DFT results

We ran B2GP-PLYP-D3(BJ)//ωB97X-D3(BJ) on gaseous Cu(MeCp)2 (name: bis(methylcyclopentadienyl)copper) (remark: not checked against measurements; the double hybrid and the other functionals disagree; an electronic state is unsure) and found that its VDE (anion) is 3.68 eV. When gaseous CoH(cod) (name: (1,5-cyclooctadiene)hydridocobalt) is calculated with PBE0-D3(BJ)//ωB97X-D3(BJ) (remark: not checked against measurements), the VDE (anion) is 0.70 eV. When gaseous BCl2(NiPr2) (name: dichloro(diisopropylamino)borane) is calculated with ωB97M-V//ωB97X-D3(BJ) (remark: not checked against measurements; the ion is at best metastable), the VDE (anion) is 1.33 eV.